Computed values

N12-SX gives the (101̄1) surface plane of hexagonal strontium oxide [P6₃/mmc] (thickness t = 11.9 Å) an electron affinity of 2.0 eV. In the lab, SrO (Fm-3m) shows an electron affinity of 1 eV.

HISS gives a neutral vacancy on the selenium sublattice (3-fold site) in a sheet of Bi₂SSe₂ (supercell size: 35 atoms) (remark: doubtful) an electron affinity of 5.1 eV.

vdW-DF-cx gives the (110) surface plane of cubic KNa₂Sb [Fm3̄m] (thickness t = 10.9 Å) an electron affinity of 2.0 eV. In experiments on KNa2Sb (Fm-3m), the electron affinity is 1 eV.

HSE06 hybrid DFT gives the (11-20) surface of Cd4ZnS4Se [R3m] (6.1 Å film) an electron affinity of 3.7 eV.

DFT-LDA gives the (010) surface of CdHgZnSe3 [Cm] (10.5 Å film) an electron affinity of 4.5 eV.

TASK gives the (100) surface plane of monoclinic GaAlP₂ [C2/m] (thickness t = 6.4 Å) an electron affinity of 2.5 eV.

HISS predicts that the (010) surface plane of monoclinic LaYO₄ [Cm] (thickness t = 4.0 Å) has an electron affinity of 0.9 eV.

HISS gives the (010) surface of Cu2CdSiS3Se [Cm] (15.5 Å film) an electron affinity of 3.9 eV.

DFT-LDA predicts that the (010) surface plane of orthorhombic GaAl₂B₂N₅ [Imm2] (thickness t = 7.1 Å) has an electron affinity of 2.7 eV.

r2SCAN meta-GGA gives the (110) surface of Cu2HfSe3 [C2/m] (7.5 Å film) an electron affinity of 4.1 eV.

HSEsol gives the (100) surface plane of tetragonal silver zinc phosphate [I4̄] (thickness t = 12.8 Å) an electron affinity of 4.4 eV.

HSE06 hybrid DFT gives the (100) surface plane of tetragonal Ag₂CdGeS₄ [I4̄2m] (thickness t = 11.2 Å) an electron affinity of 4.9 eV.